crystal  space group  case  functional  remark  E_surf [J/m^2]
Ba1 Ca6(10-10) surface  R-3  thickness t = 9.5 Å  optPBE-vdW  doubtful: it includes the strain energy of another functional's geometry  0.5